Crystal & Space group & System & Method & Remark & Result \\
\hline
NaCl-type ErP & - & dilute limit of S doping & r2SCAN & it replaces P; with a chemical potential of -3.74 eV for the replaced atom & solution energy relative to the elemental solute -5.43 eV \\
Mn5Si3-type Zr₅Si₃ & - & dilute limit of Ga doping & r2SCAN & it replaces Si; with a chemical potential of -1.84 eV for the replaced atom & solution energy relative to the elemental solute -1.17 eV \\
BaRu2Ge2 & Fddd & dilute B solute on Ge's site & r2SCAN & with a chemical potential of -1.17 eV for the replaced atom & solution energy relative to the elemental solute 0.00 eV \\
gamma TiAl & - & dilute limit of Ru doping & r2SCAN & it replaces Al; with a chemical potential of -0.74 eV for the replaced atom & solution energy relative to the elemental solute -0.97 eV \\
C11b WSi₂ & - & dilute limit of Ga doping & r2SCAN & it replaces Si; with a chemical potential of -0.46 eV for the replaced atom & solution energy relative to the elemental solute 0.02 eV \\
Sr2Cu2O5 & Pbam & dilute Hf solute & r2SCAN & it replaces Sr; with a chemical potential of -5.33 eV for the replaced atom & solution energy relative to the elemental solute -9.97 eV \\
BaAs₃ & C2/m, monoclinic & dilute limit of Cu doping & r²SCAN+rVV10 & it replaces As; with a chemical potential of -0.2 eV for the replaced atom & solution energy relative to the elemental solute 0.84 eV \\
Ti₃ZnN & Pm3̄m, cubic & dilute O substitutional on N & r2SCAN & with a chemical potential of -4.36 eV for the replaced atom & solution energy relative to the elemental solute -5.68 eV \\
V5SiC2 & I4/mcm & dilute Pt solute & r2SCAN & it replaces Si; with a chemical potential of -1.33 eV for the replaced atom & solution energy relative to the elemental solute 0.14 eV \\
fcc Cu & - & dilute limit of Ag doping & r2SCAN & it replaces Cu & solution energy relative to the elemental solute 0.56 eV; dissolution energy at saturation 0.56 eV; volume difference relative to the pure host 6.3 Å³ per solute atom; strongest impurity–vacancy binding energy (vacancy on a neighbouring site) 0.16 eV \\
CoNiSi₄ & P4/mmm, tetragonal & dilute limit of P doping & r2SCAN & it replaces Si; with a chemical potential of -0.32 eV for the replaced atom & solution energy relative to the elemental solute 0.09 eV \\
ThSi2-type YSi₂ & I4₁/amd, tetragonal & dilute limit of Au doping & r2SCAN & it replaces Si; with a chemical potential of 0.0 eV for the replaced atom & solution energy relative to the elemental solute -1.85 eV \\
half-Heusler ZrNiBi & - & dilute limit of Cu doping & r2SCAN & it replaces Bi; with a chemical potential of -0.38 eV for the replaced atom & solution energy relative to the elemental solute -1.45 eV \\
1T'-MoTe₂ & - & dilute limit of Al doping & r²SCAN+rVV10 & it replaces Mo; with a chemical potential of -0.87 eV for the replaced atom & solution energy relative to the elemental solute 0.28 eV \\
Hf₃Al₃N & Fd3̄m, cubic & dilute limit of Co doping & r2SCAN & it replaces Al; with a chemical potential of -0.55 eV for the replaced atom & solution energy relative to the elemental solute -1.52 eV \\
Ti3Rh2In3 & P-62m & dilute W solute & r2SCAN & it replaces Rh; with a chemical potential of -1.35 eV for the replaced atom & solution energy relative to the elemental solute 1.09 eV \\
Ti3Te4 & C2/m & dilute Cu solute & r²SCAN+rVV10 & it replaces Ti; with a chemical potential of -0.99 eV for the replaced atom & solution energy relative to the elemental solute 0.51 eV \\
CaCo₂Ge₂ & I4/mmm, tetragonal & dilute limit of As doping & r2SCAN & it replaces Ge; with a chemical potential of -0.48 eV for the replaced atom & solution energy relative to the elemental solute -1.02 eV \\
Y₂RhSi₂ & C2/m, monoclinic & dilute limit of Zn doping & r2SCAN & it replaces Si; with a chemical potential of -1.41 eV for the replaced atom & solution energy relative to the elemental solute -0.25 eV \\
θ-CuAl₂ & I4/mcm, tetragonal & dilute limit of Ir doping & r2SCAN & it replaces Cu; with a chemical potential of -0.48 eV for the replaced atom & solution energy relative to the elemental solute -2.07 eV \\
Ti₂AlN MAX phase & - & dilute limit of Co doping & r2SCAN & it replaces Al; with a chemical potential of -0.78 eV for the replaced atom & solution energy relative to the elemental solute 0.51 eV \\
Ca₄Ni₃C₅ & C2/m, monoclinic & dilute limit of Si doping & r2SCAN & it replaces C; with a chemical potential of -0.49 eV for the replaced atom & solution energy relative to the elemental solute 0.34 eV \\
L12-ordered Mn₃Ir & - & dilute limit of Cr doping & r2SCAN & it replaces Mn; with a chemical potential of -0.23 eV for the replaced atom & solution energy relative to the elemental solute -0.10 eV \\
Ti₃InN & Pm3̄m, cubic & dilute limit of Te doping & r2SCAN & it replaces In; with a chemical potential of -0.47 eV for the replaced atom & solution energy relative to the elemental solute 0.58 eV \\